Simulation summary

According to PBEsol + harmonic transition-state theory on rescaled r2SCAN geometries and vibrations, S migration by the interstitial mechanism in MoN (Pnma) (at rest S takes a site of N and pushes that atom out, in the fastest direction, along [010]) (remark: not checked against measurements; the small cell strains the interstitial, raising its energy; the barrier along one axis is at rougher settings; a lower path may have been missed; most of the impurity would be trapped at vacancies, so a measured diffusivity would be lower) has a log10 diffusivity (m²/s, T = 100 °C) of -68.9, a log10 diffusivity (m²/s, T = 400 °C) of -41.2, a log10 diffusivity (m²/s, T = 800 °C) of -28.4, an Arrhenius activation energy E_a of diffusion at 400 °C of 4.60 eV and a log₁₀ of the diffusivity prefactor in m²/s at 400 °C of -6.8.

At the r2SCAN + harmonic transition-state theory level, interstitial He diffusion in cubic RuSi (No. 221) (remark: not checked against measurements; the barrier differs much at the rougher settings that chose the path; most of the impurity would be trapped at vacancies, so a measured diffusivity would be lower) shows a log10 diffusivity (m²/s, T = 100 °C) of -14.4, a log10 diffusivity (m²/s, T = 400 °C) of -10.9, a log10 diffusivity (m²/s, T = 800 °C) of -9.2, an Arrhenius activation energy E_a of diffusion at 400 °C of 0.60 eV and a log₁₀ of the diffusivity prefactor in m²/s at 400 °C of -6.4.

At the r2SCAN + harmonic transition-state theory level, interstitial Cl diffusion in trigonal Nb2N (No. 162) (kick-out configuration with Cl in place of N at the energy minimum, transport in the fastest direction, lying within the (001) plane) (remark: not checked against measurements; the lowest interstitial has a host atom off its site, which may take a high barrier to reach; in the undisturbed crystal it would dissolve less, bind to vacancies more strongly and perhaps move faster; the small cell strains the saddle, raising its energy; most of the impurity would be trapped at vacancies, so a measured diffusivity would be lower; reaching this path from the most stable site may cost more) shows a log10 diffusivity (m²/s, T = 100 °C) of -20.3, a log10 diffusivity (m²/s, T = 400 °C) of -14.5, a log10 diffusivity (m²/s, T = 800 °C) of -11.8, an Arrhenius activation energy E_a of diffusion at 400 °C of 0.96 eV and a log₁₀ of the diffusivity prefactor in m²/s at 400 °C of -7.3.

At the r2SCAN+rVV10 + harmonic transition-state theory on rescaled r2SCAN geometries and vibrations level, interstitial He diffusion in tetragonal Ti2N (No. 136) (along [001], the fastest diffusion direction) (remark: not checked against measurements; in at least one functional the barrier is too small to resolve; rough, as the barrier is comparable to kT) shows a log10 diffusivity (m²/s, T = 100 °C) of -7.5, a log10 diffusivity (m²/s, T = 400 °C) of -7.4, a log10 diffusivity (m²/s, T = 800 °C) of -7.3, an Arrhenius activation energy E_a of diffusion at 400 °C of 0.02 eV and a log₁₀ of the diffusivity prefactor in m²/s at 400 °C of -7.2.

At the r2SCAN+rVV10 + harmonic transition-state theory on rescaled r2SCAN geometries and vibrations level, interstitial P diffusion in cubic W (No. 223) (remark: not checked against measurements; most of the impurity would be trapped at vacancies, so a measured diffusivity would be lower) shows a log10 diffusivity (m²/s, T = 100 °C) of -12.1, a log10 diffusivity (m²/s, T = 400 °C) of -9.4, a log10 diffusivity (m²/s, T = 800 °C) of -8.2, an Arrhenius activation energy E_a of diffusion at 400 °C of 0.44 eV and a log₁₀ of the diffusivity prefactor in m²/s at 400 °C of -6.1.

According to r2SCAN+rVV10 + harmonic transition-state theory on rescaled r2SCAN geometries and vibrations, interstitial P diffusion in tetragonal IrO2 (No. 136) (along [001], the fastest diffusion direction) (remark: not checked against measurements; one saddle of the network is mostly a move of host atoms, with an assumed prefactor; most of the impurity would be trapped at vacancies, so a measured diffusivity would be lower; reaching this path from the most stable site may cost more) has a log10 diffusivity (m²/s, T = 100 °C) of -37.2, a log10 diffusivity (m²/s, T = 400 °C) of -23.5, a log10 diffusivity (m²/s, T = 800 °C) of -17.1, an Arrhenius activation energy E_a of diffusion at 400 °C of 2.29 eV and a log₁₀ of the diffusivity prefactor in m²/s at 400 °C of -6.4.

According to RPBE + harmonic transition-state theory on rescaled r2SCAN geometries and vibrations, N migration by the interstitial mechanism in Ag (Fm-3m) (remark: the same calculation in r2SCAN missed its lab check on diffusivities) has a log10 diffusivity (m²/s, T = 100 °C) of -13.4, a log10 diffusivity (m²/s, T = 400 °C) of -10.2, a log10 diffusivity (m²/s, T = 800 °C) of -8.7, an Arrhenius activation energy E_a of diffusion at 400 °C of 0.53 eV and a log₁₀ of the diffusivity prefactor in m²/s at 400 °C of -6.3.

According to r2SCAN + harmonic transition-state theory, interstitial I diffusion in cubic Pd (No. 225) (remark: not checked against measurements; run without spin, though r2SCAN would give the crystal moments; the small cell strains the interstitial, raising its energy; the small cell strains the saddle, raising its energy; one saddle of the network is mostly a move of host atoms, with an assumed prefactor; most of the impurity would be trapped at vacancies, so a measured diffusivity would be lower) has a log10 diffusivity (m²/s, T = 100 °C) of -13.2, a log10 diffusivity (m²/s, T = 400 °C) of -10.0, a log10 diffusivity (m²/s, T = 800 °C) of -8.6, an Arrhenius activation energy E_a of diffusion at 400 °C of 0.52 eV and a log₁₀ of the diffusivity prefactor in m²/s at 400 °C of -6.1.

At the r2SCAN+rVV10 + harmonic transition-state theory on rescaled r2SCAN geometries and vibrations level, S migration by the interstitial mechanism in RhAl (Pm-3m) (remark: not checked against measurements; the small cell strains the interstitial, raising its energy; the small cell strains the saddle, raising its energy; most of the impurity would be trapped at vacancies, so a measured diffusivity would be lower) shows a log10 diffusivity (m²/s, T = 100 °C) of -15.1, a log10 diffusivity (m²/s, T = 400 °C) of -11.5, a log10 diffusivity (m²/s, T = 800 °C) of -9.8, an Arrhenius activation energy E_a of diffusion at 400 °C of 0.61 eV and a log₁₀ of the diffusivity prefactor in m²/s at 400 °C of -6.9.

According to r2SCAN + harmonic transition-state theory, interstitial C diffusion in hexagonal NbN (No. 187) (C on the N site with that N atom displaced, slowest direction, along [001]) (remark: not checked against measurements; most of the impurity would be trapped at vacancies, so a measured diffusivity would be lower) has a log10 diffusivity (m²/s, T = 100 °C) of -45.3, a log10 diffusivity (m²/s, T = 400 °C) of -28.3, a log10 diffusivity (m²/s, T = 800 °C) of -20.3, an Arrhenius activation energy E_a of diffusion at 400 °C of 2.84 eV and a log₁₀ of the diffusivity prefactor in m²/s at 400 °C of -7.0.

According to r2SCAN+rVV10 + harmonic transition-state theory on rescaled r2SCAN geometries and vibrations, B migration by the interstitial mechanism in NbAl3 (I4/mmm) (in the fastest direction, nearly isotropic) (remark: not checked against measurements) has a log10 diffusivity (m²/s, T = 100 °C) of -36.9, a log10 diffusivity (m²/s, T = 400 °C) of -23.0, a log10 diffusivity (m²/s, T = 800 °C) of -16.3, an Arrhenius activation energy E_a of diffusion at 400 °C of 2.32 eV and a log₁₀ of the diffusivity prefactor in m²/s at 400 °C of -5.6.

At the r2SCAN+rVV10 + harmonic transition-state theory on rescaled r2SCAN geometries and vibrations level, Br migration by the interstitial mechanism in VSi2 (P6222) (at rest Br takes a site of Si and pushes that atom out, in the fastest direction, within the (001) plane) (remark: not checked against measurements; the lowest interstitial has a host atom off its site, which may take a high barrier to reach; in the undisturbed crystal it would dissolve less, bind to vacancies much more strongly and perhaps move faster; the small cell strains the saddle, raising its energy; most of the impurity would be trapped at vacancies, so a measured diffusivity would be lower) shows a log10 diffusivity (m²/s, T = 100 °C) of -31.2, a log10 diffusivity (m²/s, T = 400 °C) of -20.6, a log10 diffusivity (m²/s, T = 800 °C) of -15.7, an Arrhenius activation energy E_a of diffusion at 400 °C of 1.75 eV and a log₁₀ of the diffusivity prefactor in m²/s at 400 °C of -7.5.

At the r2SCAN+rVV10 + harmonic transition-state theory on rescaled r2SCAN geometries and vibrations level, interstitial S diffusion in trigonal Ta2N (No. 162) (kick-out configuration with S in place of N at the energy minimum, transport in the fastest direction, lying within the (001) plane) (remark: not checked against measurements; the lowest interstitial has a host atom off its site, which may take a high barrier to reach; in the undisturbed crystal it would dissolve less, bind to vacancies more strongly and perhaps move faster; one saddle of the network is mostly a move of host atoms, with an assumed prefactor; most of the impurity would be trapped at vacancies, so a measured diffusivity would be lower; reaching this path from the most stable site may cost more) shows a log10 diffusivity (m²/s, T = 100 °C) of -29.4, a log10 diffusivity (m²/s, T = 400 °C) of -19.1, a log10 diffusivity (m²/s, T = 800 °C) of -14.4, an Arrhenius activation energy E_a of diffusion at 400 °C of 1.71 eV and a log₁₀ of the diffusivity prefactor in m²/s at 400 °C of -6.4.

According to RPBE + harmonic transition-state theory on rescaled r2SCAN geometries and vibrations, interstitial Cl diffusion in cubic HfC (No. 225) (at the energy minimum Cl displaces one C atom and sits on its lattice site) (remark: not checked against measurements; a lower path may have been missed; most of the impurity would be trapped at vacancies, so a measured diffusivity would be lower) has a log10 diffusivity (m²/s, T = 100 °C) of -74.5, a log10 diffusivity (m²/s, T = 400 °C) of -44.9, a log10 diffusivity (m²/s, T = 800 °C) of -31.2, an Arrhenius activation energy E_a of diffusion at 400 °C of 4.91 eV and a log₁₀ of the diffusivity prefactor in m²/s at 400 °C of -8.1.

At the r2SCAN + harmonic transition-state theory level, Cl migration by the interstitial mechanism in Ti5Si3 (P63/mcm) (in the fastest direction, along [001]) (remark: not checked against measurements; one saddle of the network is mostly a move of host atoms, with an assumed prefactor) shows a log10 diffusivity (m²/s, T = 100 °C) of -46.6, a log10 diffusivity (m²/s, T = 400 °C) of -28.7, a log10 diffusivity (m²/s, T = 800 °C) of -20.4, an Arrhenius activation energy E_a of diffusion at 400 °C of 2.97 eV and a log₁₀ of the diffusivity prefactor in m²/s at 400 °C of -6.5.

At the r2SCAN + harmonic transition-state theory level, an additional Ar atom in a-TiSi (avg. over cells, w/o tunneling) (remark: not checked against measurements; a site's energy may be too low, if the glass itself settled; a most stable site has a host atom moved to another place, and a lower one may have been missed; the chain of hops may not join up in DFT; for H in metallic glasses such barriers are mostly above the measured ones; a learned potential made the glass; may be off by several orders of magnitude) shows a base-10 logarithm of the diffusivity in m²/s at 25 °C of -61.5, a base-10 logarithm of the diffusivity in m²/s at 100 °C of -50.6 and a base-10 logarithm of the diffusivity in m²/s at 400 °C of -31.3.

At the PBEsol + harmonic transition-state theory on rescaled r2SCAN geometries and vibrations level, interstitial S diffusion in cubic Ni3Si (No. 221) (remark: not checked against measurements; the small cell strains the interstitial, raising its energy; the small cell strains the saddle, raising its energy; one hop wasn't confirmed by a DFT saddle, so a barrier may be higher; most of the impurity would be trapped at vacancies, so a measured diffusivity would be lower) shows a log10 diffusivity (m²/s, T = 100 °C) of -13.0, a log10 diffusivity (m²/s, T = 400 °C) of -10.2, a log10 diffusivity (m²/s, T = 800 °C) of -9.0, an Arrhenius activation energy E_a of diffusion at 400 °C of 0.44 eV and a log₁₀ of the diffusivity prefactor in m²/s at 400 °C of -6.9.

At the r2SCAN+rVV10 + harmonic transition-state theory on rescaled r2SCAN geometries and vibrations level, interstitial B diffusion in hexagonal Ta2AlC (No. 194) (B on the C site with that C atom displaced, slowest direction, along [001]) (remark: not checked against measurements; the lowest interstitial has a host atom off its site, which may take a high barrier to reach; in the undisturbed crystal it would dissolve less, bind to vacancies more strongly and perhaps move faster; most of the impurity would be trapped at vacancies, so a measured diffusivity would be lower; reaching this path from the most stable site may cost more) shows a log10 diffusivity (m²/s, T = 100 °C) of -66.8, a log10 diffusivity (m²/s, T = 400 °C) of -39.6, a log10 diffusivity (m²/s, T = 800 °C) of -27.0, an Arrhenius activation energy E_a of diffusion at 400 °C of 4.51 eV and a log₁₀ of the diffusivity prefactor in m²/s at 400 °C of -5.8.

According to RPBE + harmonic transition-state theory on rescaled r2SCAN geometries and vibrations, an additional Cl atom in a-Ti42C17N41 (avg. over cells, w/o tunneling) (remark: not checked against measurements; the glass itself settled at a saddle, which makes this unsure; mostly host atoms move at a saddle, so the prefactor is poor; a site's energy may be too low, if the glass itself settled; a most stable site has a host atom moved to another place, and a lower one may have been missed; an unconverged hop may be higher; leaves out a cell with no converged saddle; for H in metallic glasses such barriers are mostly above the measured ones; a learned potential made the glass; may be off by several orders of magnitude) has a base-10 logarithm of the diffusivity in m²/s at 25 °C of -74.7, a base-10 logarithm of the diffusivity in m²/s at 100 °C of -61.1 and a base-10 logarithm of the diffusivity in m²/s at 400 °C of -37.1.

At the PBEsol + harmonic transition-state theory on rescaled RPBE geometries and vibrations level, interstitial F diffusion in hexagonal Co (No. 194) (spin-polarized, FM order) (remark: not checked against measurements; most of the impurity would be trapped at vacancies, so a measured diffusivity would be lower) shows a log10 diffusivity (m²/s, T = 100 °C) of -13.9, a log10 diffusivity (m²/s, T = 400 °C) of -10.6, a log10 diffusivity (m²/s, T = 800 °C) of -9.1, an Arrhenius activation energy E_a of diffusion at 400 °C of 0.55 eV and a log₁₀ of the diffusivity prefactor in m²/s at 400 °C of -6.5.

At the RPBE + harmonic transition-state theory on rescaled r2SCAN geometries and vibrations level, interstitial P diffusion in orthorhombic NiSi (No. 62) (P on the Si site with that Si atom displaced, slowest direction, along [001]) (remark: not checked against measurements; the lowest interstitial has a host atom off its site, which may take a high barrier to reach; in the undisturbed crystal it would dissolve less, bind to vacancies much more strongly and perhaps move faster; one saddle of the network is mostly a move of host atoms, with an assumed prefactor; most of the impurity would be trapped at vacancies, so a measured diffusivity would be lower; reaching this path from the most stable site may cost more) shows a log10 diffusivity (m²/s, T = 100 °C) of -28.4, a log10 diffusivity (m²/s, T = 400 °C) of -18.7, a log10 diffusivity (m²/s, T = 800 °C) of -14.4, an Arrhenius activation energy E_a of diffusion at 400 °C of 1.58 eV and a log₁₀ of the diffusivity prefactor in m²/s at 400 °C of -6.9.

At the PBEsol + harmonic transition-state theory on rescaled r2SCAN geometries and vibrations level, an additional H atom in a-Ru72B28 (avg. over cells, w/o tunneling) (remark: the same calculation in r2SCAN missed its lab check on diffusion barriers; for H in metallic glasses such barriers are mostly above the measured ones; a learned potential made the glass; may be off by several orders of magnitude) shows a base-10 logarithm of the diffusivity in m²/s at 25 °C of -20.6, a base-10 logarithm of the diffusivity in m²/s at 100 °C of -17.8 and a base-10 logarithm of the diffusivity in m²/s at 400 °C of -12.8.

According to RPBE + harmonic transition-state theory on rescaled r2SCAN geometries and vibrations, C migration by the interstitial mechanism in RhSi (Pnma) (in the slowest direction, along [010]) (remark: not checked against measurements) has a log10 diffusivity (m²/s, T = 100 °C) of -21.3, a log10 diffusivity (m²/s, T = 400 °C) of -14.7, a log10 diffusivity (m²/s, T = 800 °C) of -11.6, an Arrhenius activation energy E_a of diffusion at 400 °C of 1.10 eV and a log₁₀ of the diffusivity prefactor in m²/s at 400 °C of -6.4.